| Crystal | Space group | System | Theory | Remark | Result |
|---|---|---|---|---|---|
| the gas-phase dissociation SnMe2(OMe)2 → SnMe2(OMe) + OCH3 | - | - | CCSD(T)//ωB97X-D3(BJ) | not checked against measurements | bond dissociation energy (BDE) at 0 K 3.60 eV |
| IGZO (ZnInGaO4) | No. 160 | La_In defect, modeled as ordered, uncharged defects at 1E20/cm³ | PBEsol (partly with r2SCAN force constants) + T-matrix and Boltzmann transport | the same calculation in r2SCAN missed its lab check; the real, disordered material conducts heat much less well | avg. phonon-defect scattering rate (ΔM only, f = 3 THz) 3.5 ns⁻¹ |
| SiO2(101) (α-cristobalite, 4.9 single silanols/nm²) | - | band of the Si-O stretch of OH bonded to Si (mixed with the motion of the slab's own bonds; 2 modes per cell) at the reacting site before the step O-HfBr3* + NH3 → O-HfBr2(NH2)* + HBr (earlier: HfBr4 binds at O-H and loses Br as HBr), in-plane cell area of 1.6 nm² | r2SCAN+rVV10 | such values missed their lab check in r2SCAN+rVV10 | intensity-weighted band center in the harmonic approximation 979 cm^-1; harmonic wavenumber ν̃ of the deuterated analogue (D instead of H) 955 cm^-1 |
| CH3CHCH adsorbed on Al/Cu-terminated η2-CuAl(001) (axes b < c < a) | - | - | RPBE//rev-vdW-DF2 | the same calculation in rev-vdW-DF2 missed its lab check | formation energy w.r.t. CH4(g) + H2(g) 3.29 eV |
| amorphous GeSe2 | - | reaction Ge-Se + NH3 → Ge-NH2 + H-Se of one molecule with one Ge-Se bond, at one 2.37 Å bond picked for a low transition state, with the attacked Ge bonded to 4 Se, and the leaving Se to 2 Ge at an angle of 101° to the bond | r2SCAN on r2SCAN+rVV10 geometries | not checked against measurements; a learned potential made the glass | initial-state energy (molecule next to the bond) referenced to the free gas and the bare glass -0.18 eV |
| an O vacancy near the interface of orthorhombic Hf0.5Zr0.5O2(100) on amorphous Al2O3 | - | 2.9 Å into the amorphous Al2O3 from interface 2, at a site bonded to 3 Al | HSE06 hybrid DFT | one site in one model | M_tot (spin) for charge state 0 0.00 Bohr magnetons; shortest Al···Al separation across the vacancy, charge state 0 3.16 Å |
| sellaite (magnesium difluoride) | - | Se_F defect | G0W0@r2SCAN + r2SCAN relaxation energies | an unsure finite-size correction; the carriers may be the host's own; a charge may not be stable; the host's gap may be too narrow; not converged with the cell's size; not checked against measurements | transition level ε(+3/+4) measured from the VBM 2.26 eV |
| ZnO(10-10) (wurtzite, clean surface) | - | surface Zn atom (bonded to 3 O, and to N of the adsorbate; 0.1 Å above the adsorbate-free surface's top heavy atom; one of 2 alike) beside the adsorbed product of the step ZrCp(NMe2)3 → Zr(C5H5)(NMe2)2* + NMe2*, areal coverage of 0.75 per square nanometer | HSE06 ΔSCF on r2SCAN+rVV10 geometries | its lab check passed, but had no case like this; its calibration, in a metal, may not carry over; the product may have lower forms | Zn 2p3/2 core ionization energy (relative to the vacuum level of the surface with no adsorbate, calibrated using one experimental peak) 1025.95 eV |
| amorphous In-Ga-Zn oxide (In:Ga:Zn = 1:4:1) | - | O atom (of a hydroxyl; neighbours Ga at 1.85 Å (which has 4 O), In at 2.11 Å (5 O); H at 1.020 Å; 1.02 Å from the defect) at interstitial H (charge +1; as a hydroxyl; nearest metals In at 2.4 Å, Ga at 2.5 Å, Ga at 2.6 Å, Ga at 2.8 Å and Ga at 3.0 Å), 1 eV broadening, energy scale calibrated to ZnO's measured peak | r2SCAN with half a core hole | such values missed their lab check; a learned potential made the glass | photon energy at which the O K-edge absorption cross section first reaches 0.25 Mb 533.55 eV; O K-edge absorption centroid position in the 528–548 eV window 540.53 eV; location of the 1st of 3 maxima in the O K-edge absorption cross-section 536.4 eV; O K-edge XAS peak position (peak 2 of 3) 540.6 eV; E_peak (O K-edge absorption, peak 3 of 3) 543.1 eV |
| substrate-free 1L-GaTe with one adsorbed Ni atom | - | - | r2SCAN+rVV10 | a further charge may be stable | thermodynamically stable charge state with the Fermi level at mid-gap 0.00 e |
| alpha-Al2O3 | R-3c | C on O's site next to Mg on Al's site, charge 0, C1 symmetry, local vibrational mode: the only one | PBEsol at r2SCAN's lattice | its lab check passed, but had no case like this | harmonic wavenumber ν̃ 921 cm^-1 |
| gas-phase ion-pair formation e⁻ + Ru(acac)2(cod) → Ru(acac)(cod)⁺ + acac⁻ + e⁻ | - | acac: acetylacetonato, cod: 1,5-cyclooctadiene | r2SCAN-D4//ωB97X-D3(BJ) | not checked against measurements | thermodynamic threshold energy at 0 K 6.56 eV |
| zinc blende gallium monoarsenide | - | Zn_Ga-v_As pair, charge -1, spin 1/2, about Cs symmetry, nucleus: Ga with 3 As at 2.49 Å, with the most spin | r2SCAN on HSE06 geometries | this charge is never the stable one | integrated spin magnetization in the atom's Voronoi volume 0.392 electrons |
| intragranular diffusion of Ti in bulk Ru | - | - | RPBE | the same calculation in r2SCAN missed its lab check | Arrhenius activation energy for diffusion, including any point-defect formation term 4.73 eV |
| solid Ga2(C12H26N2O2)2(Me)2 (C12H26N2O2 has SMILES CN(C)CCN(CC(C)(C)[O-])CC(C)(C)[O-]) | - | P21/c molecular solid, 2 f.u. in each primitive cell, hypothetical packing borrowed from the analogous aluminum compound | rev-vdW-DF2 | - | mean bond length ⟨d(Ga–O)⟩ 1.957 Å; mean bond length ⟨d(Ga–C)⟩ 1.969 Å; mean bond length ⟨d(Ga–N)⟩ 2.342 Å; shortest H···H contact between neighboring molecules 2.14 Å; nearest N–H distance between neighboring molecules 2.62 Å; nearest C–H distance between neighboring molecules 2.84 Å |
| N2H4* → 2 NH2* on acac-precovered Ir(211) (1.6 acac/nm²) | - | 1.82 nm² cell, acac: acetylacetonate | r2SCAN+rVV10//rev-vdW-DF2 | the same calculation in rev-vdW-DF2 missed its lab check on clean surfaces' barriers; the layer has a lower arrangement that the search missed; the layer rearranges into a higher form than its reference, and a lower one may exist; the search may have missed a lower arrangement of the layer | ETS − E(separately adsorbed products) 2.71 eV |
| proton bound to O at the head-to-tail 90° domain wall on (101) in tetragonal PbTiO3 | - | one defect per 89 Å² of domain wall, in charge state +1, at reduced coordinates (0, 0.5, 0.5) of the nonpolar parent cell | r2SCAN+rVV10 | not checked against measurements; the periodic cell distorts the wall's potential step; uncorrected for its images' field, which can attract the wall | defect binding energy at the domain wall, where positive values favour binding 0.089 eV; absolute energy difference between the two domains 0.028 eV |
| combined attack of H3PO4 and H3O⁺ on a SiF3-OSi(OH)3 cluster representing SiO2 with Si–O bond rupture in aqueous medium | - | associative route in 1 M pre-associated etchant with 3 extra explicit solvent waters | ωB97M-V/SMD//B3LYP-D4 | this method missed its lab check | ΔEel(separated reactants → TS4, Si–O scission) -26.9 kJ/mol |
| H in place of one Al atom in the top plane of the Al-terminated Al3Ti(110) surface | - | H sits at the side of the vacancy, whose formation is included | RPBE on rescaled rev-vdW-DF2 geometries | the same calculation in rev-vdW-DF2 missed its lab check on pure metals | energy to substitute H for Al, with H from ½ H2(g) and Al returned to Al(s) 0.96 eV; energy change on moving the impurity to this site from an equivalent site 5.4 Å below the surface -1.26 eV |
| ordered Hf0.5Zr0.5O2 | No. 7 | La_Zr-Ti_Hf pair, polar orthorhombic phase, Hf and Zr in alternate (001) planes, charge -2, spin 1/2, about C1 symmetry, nucleus: Zr with 7 O at 2.05 to 2.26 Å, 3.47 Å from the atom with the most spin | HSE06 hybrid DFT | not checked against measurements | e²qQ/h (⁹¹Zr) 30.3 MHz; EFG asymmetry parameter η 0.59 |
| beta-gallium sesquioxide | - | Li_Ga-v_O pair, Ga site with 6 O neighbours at a mean 2.00 Å and O site with 3 Ga neighbours at a mean 1.87 Å, magnetic moment 1 μ_B at q = -1 and 0 μ_B at q = -2, metastable configuration at q = -1 | r2SCAN meta-GGA | one charge is never the lowest (negative U); such barriers missed their lab check, and real ones can be far lower | classical electron-capture energy barrier from the crossing of the configuration-coordinate curves, initial charge -1 0.00 eV; electron capture barrier from Marcus theory (initial charge state -1) 0.00 eV |
| AlClI* → AlI* + Cl* step on Al-terminated D0₂₃-ZrAl3(110) | - | - | RPBE//rev-vdW-DF2 | this method puts whole depositions too far uphill | reaction energy relative to isolated adsorbed species, without coadsorbate interactions 0.06 eV |
| (-111)-oriented monoclinic HfO2 with a hydroxylated surface holding 2.3 terminal OH, 2.3 bridged OH and 2.3 H2O per square nanometre | - | C atom (bonded to 3 H and C) of intact adsorbed EtOH, areal coverage of 0.76 per square nanometer | PBEsol ΔSCF on r2SCAN+rVV10 geometries | not checked against measurements | core-level shift of C 1s with respect to the C bonded to 3 H and C in gaseous ethanol -0.17 eV |
| H interstitial in amorphous In-Si-Zn-O (In:Si:Zn = 3:1:2) | - | mean of the values at the individual sites | HSE06 + transition-state theory with r2SCAN prefactors | a learned potential made the glass; not checked against measurements; in r2SCAN it would probably ionise first at some sites | log10 of the hop rate (s⁻¹) for the lowest-barrier H jump between metal atoms, charge state -1, 100 °C 1.8; log10 of the hop rate (s⁻¹) for the lowest-barrier H jump between metal atoms, charge state -1, 250 °C 5.1; log10 of the hop rate (s⁻¹) for the lowest-barrier H jump between metal atoms, charge state -1, 400 °C 6.9 |